First-principles data

## Al(C2H5)3* ⟶ Al(C2H5)2* + C2H5* on Al/Ni-terminated NiAl(110) with an acetylacetonate areal density of 1.2 per nm², 1.64 nm² cell, acac: acetylacetonate
harmonic transition-state theory on RPBE//rev-vdW-DF2 results
remark: may be too fast, as any rise to the separated fragments isn't counted; the reactant is unbound in this method, so this means little
base-10 logarithm of the forward reaction rate constant in s⁻¹ at 200 °C: 9.9
base-10 logarithm of the forward reaction rate constant in s⁻¹ at 300 °C: 10.4
base-10 logarithm of the forward reaction rate constant in s⁻¹ at 400 °C: 10.7

## cubic Cu (space group Fm-3m), large two-dimensional adatom island on the (111) face, unreconstructed, Wulff construction at 0 K from the close-packed A (square microfacet) and B (triangular microfacet) steps and the open step along [11-2]
LDA on rescaled PBEsol geometries results
remark: the same calculation in r2SCAN+rVV10 missed its lab check
relative contribution of open step edges parallel to [11-2] to the island's boundary length: 2 %

## non-crystalline InGaZnO4, In atom (neighbours O at 2.07, 2.16, 2.18 and 2.31 Å; nearest metal Ga at 2.85 Å; 5.14 Å from the defect) with the most spin in its sphere at an O vacancy holding one H (charge 0; as H on metal; the missing O was bonded to 1 In, 1 Ga and 2 Zn; nearest metals Zn at 2.0 Å, Zn at 2.0 Å, Ga at 2.5 Å, In at 2.6 Å and Ga at 3.3 Å)
r2SCAN meta-GGA results
remark: not checked against measurements; a learned potential made the glass; this method's Ga and In couplings were 30 to 70% too small in two measured radicals; the isotropic part lacks core polarization; this form is never the stable one in HSE06
isotropic hyperfine interaction with the indium-115 nucleus: 3184 MHz
¹¹⁵In hyperfine coupling tensor principal component (smallest in magnitude): 3104 MHz
¹¹⁵In HFCC (intermediate-magnitude principal component): 3107 MHz
largest-magnitude principal value of the ¹¹⁵In hyperfine tensor: 3343 MHz

## reaction Hf(N(CH3)2)Cp(NH)* → Hf(N(CH3)2)CpN* + H* on Hf/N-terminated HfN(100)
rev-vdW-DF2 results
remark: this method missed its lab check; the barrier may be too low, as DFT didn't follow the whole path
activation energy (Ea) relative to the adsorbed reactant state: 1.58 eV

## tetragonal AlGaSb2 (space group P-4m2), Ir at the Al position, ordered alloy, chemical potentials referenced to the elemental phases
HSE06 hybrid DFT results
remark: a lower state may be missing; a hybrid suits this metal reservoir poorly; not checked against measurements
defect formation energy at mid-gap: 2.10 eV
favored charge state for the Fermi level at the gap center: 0.00 e
formation energy at the VBM for charge state +1: 1.78 eV
formation energy at the VBM for charge state 0: 2.10 eV

## Al2O3 on InGa3Zn2O8 (both amorphous), In atom (bonded to 5 O at 2.00 to 2.23 Å; 2.8 Å from the defect's centre; 1.6 Å into the amorphous InGa3Zn2O8 from the interface) at an O vacancy with added 2 H (charge +4; 0.4 Å into the amorphous Al2O3 from the interface) in a stack
PBEsol ΔSCF on HSE06 geometries results
remark: atoms' shifts narrowly missed their lab check; one small model of the interface; includes a wider rearrangement of the stack; an unsure alignment; the passivant doesn't stay bonded at the defect
change in the same atom's In 3d binding energy on introducing the defect: 1.10 eV
initial-state component of the In 3d CLS vs. the same atom in the defect-free cell: 1.21 eV
In 3d chemical shift due to final-state effects, relative to the same atom in the defect-free system: -0.11 eV

## non-crystalline In–Ga–Zn oxide with [In]:[Ga]:[Zn] = 2:1:2, In atom (bonded to 5 O; 2.75 Å from the defect) at two interstitial H from a split H2 (charge 0; as one H on metal and a hydroxyl; the metals nearest to either H are Zn at 1.6 Å, In at 2.7 Å, In at 2.8 Å, Zn at 2.8 Å and In at 3.1 Å)
r2SCAN meta-GGA results
remark: not checked against measurements; a learned potential made the glass; with the core hole its sign may differ
initial-state chemical shift of the In 1s binding energy from its mean in the defect-free film: -0.13 eV
In 1s BE shift (initial state only, same atom, defective minus pristine): 0.11 eV

## clean TiN(100) slab, surface Ti atom (bonded to 5 N, and to F and W of the adsorbate; 0.1 Å above the adsorbate-free surface's top heavy atom; one of 2 alike) beside the adsorbed product of the step WF5* → WF4* + F* (earlier: WF6 dissociates at its bond to F), adsorbate coverage of 0.86 per nm²
r²SCAN ΔSCF on r²SCAN+rVV10 geometries results
remark: its lab check passed, but had no case like this; its calibration, in a metal, may not carry over; the product may have lower forms
Ti 2p3/2 binding energy (referenced to the Fermi level, calibrated to one measured line): 454.77 eV

## amorphous InZnO_x (In/Zn = 1/5), O atom (of a hydroxyl; neighbours Zn at 1.93 Å (which has 4 O), Zn at 1.93 Å (4 O); H at 1.022 Å; 1.02 Å from the defect) at interstitial H (charge -1; as a hydroxyl; nearest metals Zn at 2.4 Å, Zn at 2.6 Å, Zn at 2.7 Å, Zn at 2.9 Å and Zn at 3.0 Å)
HSE06 ΔSCF on r²SCAN geometries results
remark: a learned potential made the glass; it may ionize in a larger cell; metals trap two of the electrons, and in HSE06 such forms are almost never as stable as charge +1; without the cell's charged background, about 0.2 eV higher per unit of positive charge
O 1s core-level shift (CLS) from the mean O binding energy in the pristine film: 0.32 eV

## monoclinic O2Zr (space group P21/c), pair made of Nb at the Zr position and a F interstitial, charge +1, spin 1/2, about C1 symmetry, nucleus: F with 2 O at 2.11 to 2.36 Å and 3 Zr at 2.25 to 2.44 Å, part of the defect, 2.11 Å from the atom with the most spin
HSE06 hybrid DFT results
remark: a lower, rearranged state exists
Voronoi spin population of the atom: 0.088 electrons
PAW-sphere s spin population of the atom: 0.004 electrons
p-orbital spin population in the atom's PAW sphere: 0.082 electrons

## amorphous Ga-Zn oxide (Ga:Zn = 1:5), H atom (neighbours Ga at 1.62 Å (which has 3 O), Zn at 1.81 Å (3 O); nearest O at 2.71 and 2.75 Å) at an O vacancy holding two H (charge 0; as two H on metals; the missing O was bonded to 2 Ga and 1 Zn; nearest metals Ga at 1.8 Å, Zn at 2.0 Å, Ga at 2.8 Å, Zn at 3.2 Å and Zn at 3.3 Å)
HSE06 on r²SCAN geometries results
remark: such values missed their lab check, which had only other elements; a learned potential made the glass; includes a lasting rearrangement of the glass
²H C_Q: 0.065 MHz
EFG asymmetry parameter η: 0.39

## 2H-AlN, pair made of Ti at the Al position and Zn at the Al position, charge -1, spin 1/2, about Cs symmetry, nucleus: N with 3 Al at 1.87 Å and 1 Ti at 2.10 Å, 2.1 Å from the atom with the most spin
HSE06 hybrid DFT results
isotropic hyperfine parameter A_iso of ¹⁴N: -3.06 MHz
¹⁴N anisotropic hyperfine constant b (A∥ = a + 2b): 1.16 MHz
e²Qq/h (¹⁴N): 0.27 MHz
EFG asymmetry parameter η: 0.31
Voronoi spin population of the atom: 0.027 electrons
PAW-sphere s spin population of the atom: -0.001 electrons

## reaction AlH(EtCp)* → AlH* + (EtCp)* on Al/Ru-terminated RuAl(110)
rev-vdW-DF2 results
remark: this method missed its lab check; an adsorbate's ring lies on the surface, and has nearly left its metal
activation energy (Ea) relative to the adsorbed reactant state: 0.56 eV

## β-Si3N4(0001) with 6.0 NH2 and 6.0 NH per nm², band of the scissor of NH2 bonded to Hf and Si (3 modes per cell) at the reacting site before the step N-HfCl3* + N2H4 → N-HfCl2(NHNH2)* + HCl (earlier: HfCl4 binds at N-H and loses Cl as HCl), 1.5 nm² cell
DFT (PBEsol) results
remark: such values missed their lab check in r2SCAN+rVV10
harmonic freq. (intensity-weighted avg.): 1494 cm^-1

## zinc-blende GeSi, Co at the Si position, an ordered alloy, charge 0, spin 1/2, about C3v symmetry, nucleus: Si with 4 Ge at 2.39 to 2.41 Å, 3.97 Å from the atom with the most spin, mean of 3 alike
HSE06 hybrid DFT results
remark: may be spin-contaminated; the isotropic part lacks core polarization
isotropic ²⁹Si hyperfine parameter A_iso: -19.9 MHz
anisotropic ²⁹Si hyperfine constant b (A∥ = a + 2b): -2.53 MHz

## gaseous HfCp2Cl, name: chlorobis(cyclopentadienyl)hafnium
G0W0@ωB97X-D3(BJ)//ωB97X-D3(BJ) results
remark: not checked against measurements
binding energy of occupied level 1, counted from the highest, with levels of like energy grouped: 5.8 eV
binding energy of occupied level 2, counted from the highest, with levels of like energy grouped: 8.7 eV
binding energy of occupied level 3, counted from the highest, with levels of like energy grouped: 9.2 eV
binding energy of occupied level 4, counted from the highest, with levels of like energy grouped: 9.5 eV
binding energy of occupied level 5, counted from the highest, with levels of like energy grouped: 9.6 eV
binding energy of occupied level 6, counted from the highest, with levels of like energy grouped: 10.8 eV

## reaction H2* → 2 H* on Al-terminated Al3Ta(110) precovered with 21.5 H per nm², surface cell area 1.4 nm²
rev-vdW-DF2 results
remark: not checked against measurements; the layer rearranges into a higher form than its reference, and a lower one may exist; the layer is metastable; the products may have a lower form, or attract
ΔE_rxn (species adsorbed separately): 0.66 eV

## free-standing Hf0.5Zr0.5O2 slab (parent phase: polar orthorhombic Pca21, orientation: (001), cation layers: 3), polarization along c, alternating Hf and Zr planes, 1 F⁻ adsorbed on the positive surface and as many O replaced by F on the negative surface per 26 Å² cell
one-shot HSE06 on r²SCAN+rVV10 orbitals and geometries results
remark: not checked against measurements; the bare film is only metastable
energy change relative to the clean slab per surface charge pair added, with HF uptake and H2O release (negative if favourable): -3.873 eV
ionisation energy minus that of the adsorbate-free film (taken from the bulk valence band edge, mean of both sides): -0.01 eV

## Mo(C6H6)2/O3 process for Mo, Mo(C6H6)2(g) + 8 O3(g) → Mo(s) + 12 CO2(g) + 6 H2(g)
rev-vdW-DF2 results
remark: this method missed its lab check, putting depositions too far uphill
ΔE_elec of reaction: -59.11 eV
Gibbs free energy change at 200 °C for gaseous reactants and products each at 1 bar: -65.29 eV
Gibbs free energy change at 300 °C for gaseous reactants and products each at 1 bar: -66.45 eV
Gibbs free energy change at 400 °C for gaseous reactants and products each at 1 bar: -67.61 eV

## transition state in the aqueous cleavage of the Ti-N bond of TiF3-NH2 (a cluster model of the oxidised surface of a nitride of Ti) by acid hydrolysis with H3O⁺, 3 further explicit waters, etchant at 1 mol/L, hydrolysis; at this point: Ti-N breaks
ωB97M-V/SMD//B3LYP-D4 results
Ti-N WBO (bond to leaving group): 0.07
IAO partial charge of the central Ti: 1.67 e
charge of the departing N atom in the intrinsic atomic orbital basis: -0.87 e

## hydroxylated wurtzite ZnO(0001) surface with 5.6 OH per nm² in bridge sites, Sn atom (in Br3Sn; bonded to 3 Br, and to 2 O of the surface) of the adsorbed product of the step O-H* + SnBr4 → O-SnBr3* + HBr, adsorbate coverage of 0.92 per nm²
HSE06 ΔSCF on r²SCAN+rVV10 geometries results
remark: its lab check passed, but had no case like this; the slab has an unscreened polarization field; the slab's own field lowers the top's lines by roughly 0.2 eV against the substrate's; its calibration, in a metal, may not carry over; the product may have lower forms; less sure, as electrons probably drifted into a level that the hole pulls down
Sn 3d5/2 core ionization energy (relative to the vacuum level of the surface with no adsorbate, calibrated using one experimental peak): 490.39 eV

## Cr/H/Si(100)-(2×1) (single Cr adatom, one H per dimer atom)
DFT (PBEsol) results
remark: the same calculation in r2SCAN+rVV10 missed its lab check on metal adatoms; the adatom is metastable, as it's lower once it enters or rearranges the surface; it lies within the top layers, so is no ordinary adatom
E_ads (vs. isolated atom, negative = bound): -2.274 eV

## clean InP(110) slab, surface In atom (bonded to 2 P, and to F and N of the adsorbate; 0.5 Å below the adsorbate-free surface's top heavy atom) beside reacted NF3 (split into N (on In and P), 2 × F (on P) and F (on In)), adsorbate coverage of 0.68 per nm²
r²SCAN+rVV10 results
remark: other products may be lower
d_min(In–P): 2.53 angstrom
maximum In–P bond length: 2.55 angstrom
In–F bond length to the adsorbate: 1.99 angstrom
In–N bond length to the adsorbate: 2.43 angstrom

## post-reaction complex of the ligand exchange InF3 + GeH4 → InHF2 + GeH3F in the gas phase, 2S+1 = 1
ωB97X-D3(BJ) results
In–F distance (bond broken in the reaction): 2.24 angstrom
Mayer bond order of the In–F bond broken in the reaction: 0.23
Ge–H distance (bond broken in the reaction): 4.77 angstrom
Mayer bond order of the Ge–H bond broken in the reaction: 0.00
r_In–H (bond formed during the reaction): 1.68 angstrom
bond order (Mayer) of the In–H bond formed on going from reactants to products: 0.97

## amorphous InGaO_x (In/Ga = 1/5), O atom (neighbours Ga at 1.87 Å (which has 4 O), Ga at 2.06 Å (5 O), In at 2.12 Å (6 O)), pristine, quenched model 4, 1 eV broadening, energies calibrated against the measured ZnO peak
r²SCAN with half a core hole results
remark: such values missed their lab check; a learned potential made the glass
oxygen K-edge photoabsorption onset (defined by σ reaching 0.25 Mb): 531.80 eV
normalized first moment of the O K-edge XAS spectrum over 528–548 eV: 538.79 eV
X-ray absorption peak energy Ep (O K edge, 1st of 3 peaks): 534.1 eV
position of the 2nd of 3 oxygen K-edge absorption peaks: 537.6 eV
O K-edge XAS peak energy E_peak (3rd of 3): 540.4 eV

## α-cristobalite SiO2(101) slab with 4.9 single Si–OH groups per square nanometer of surface, reaction O-AlMe(OiPr)* + H2O2 → O-Al(OMe)(OiPr)* + H2O (oxidant's insertion; following O-H* + AlMe2(OiPr) → O-AlMe(OiPr)* + CH4; the grafted Al is bonded to one O and one OH of the surface), 1.63 nm² supercell
HSE06-D3(BJ)//r²SCAN+rVV10 results
remark: not checked against measurements
intrinsic activation energy (adsorbed state to transition state): 1.62 eV
saddle-point energy relative to the reactant asymptote: 0.81 eV
Ea,rev from an intermediate: 5.10 eV

## amorphous Ta60Al15C25, melt-quenched
r²SCAN on PBEsol geometries results
remark: a learned potential made the glass
density of states at the Fermi level: 0.45 states/(eV atom)

## non-crystalline In–Ga–Zn oxide with [In]:[Ga]:[Zn] = 1:2:1, In atom (with a share of the trapped electrons; neighbours O at 2.10, 2.19, 2.25 and 2.30 Å; nearest metal Ga at 2.67 Å; 1.52 Å from the defect) at an O vacancy with one H 3.5 Å away (charge -1; as H on metal; the missing O was bonded to 1 In and 2 Ga; the metals nearest to the vacant site are In at 1.5 Å, Ga at 1.7 Å, In at 2.6 Å, Ga at 2.9 Å and Ga at 3.2 Å)
r2SCAN meta-GGA results
remark: a learned potential made the glass; metals trap two of the electrons, and in HSE06 such forms are almost never as stable as charge +1
excess s-electron population in the atomic sphere over that of the same atom in the absence of the defect: 0.08

## chlorine incorporated in place of oxygen in an amorphous oxide of In, Ga and Zn in the atomic ratio 2:3:1, EF = EC, with ½Cl2 and ½O2 as reference states
HSE06 (relaxed in HSE06) results
remark: a learned potential made the glass; not checked against measurements
root-mean-square deviation of the formation energy from its site average, charge +1: 0.36 eV

## Al2O3-covered 4H-SiC(0001), Al atom (bonded to 1 O at 1.79 Å, 1 C at 1.99 Å and 2 Al at 2.57 to 2.59 Å; 1.2 Å from the defect's centre; 1.2 Å into the amorphous Al2O3 from the interface at the C face (000-1) of 4H-SiC) at an O vacancy (charge -1; spin moment 1 μB; 1.8 Å into the amorphous Al2O3 from the interface at the C face (000-1) of 4H-SiC) in a stack
PBEsol ΔSCF on HSE06 geometries results
remark: atoms' shifts narrowly missed their lab check; one small model of the interface; the frozen core made Al's shifts 12% off in test molecules
initial-state component of the Al 2p CLS vs. the same atom in the defect-free cell: -1.13 eV
Al 2p chemical shift due to final-state effects, relative to the same atom in the defect-free system: -0.62 eV

## reaction Rh(acac)(cod)* → Rh(cod)* + acac* on Rh(111) precovered with 2.5 CH3 per nm², 1.57 nm² cell, acac: acetylacetonate, cod: 1,5-cyclooctadiene
harmonic transition-state theory on RPBE//rev-vdW-DF2 results
remark: the layer rearranges into a higher form than its reference, and a lower one may exist; the search may have missed a lower arrangement of the layer; any barrier to entering the layer is left out; DFT didn't follow the whole path; may be too fast, as any rise to the separated fragments isn't counted
base-10 logarithm of the reaction probability per incident gas molecule at 300 °C, if not blocked by the layer: -13.3

## unpassivated GaSb(110) surface, etch step NF3(g) → F (on 1 Ga) + NF2 (on 1 Sb) (NF3 breaking its N-F bond), 1.58 nm² surface cell
rev-vdW-DF2//r²SCAN+rVV10 results
remark: not checked against measurements
barrier height ΔE‡ above the adsorbed pre-reaction complex: 0.04 eV
saddle-point energy relative to the separated-reactant asymptote: -0.10 eV
ΔE‡_rev: 2.01 eV
largest energy rise from any state to a later one on the reaction profile (overall barrier): 0.04 eV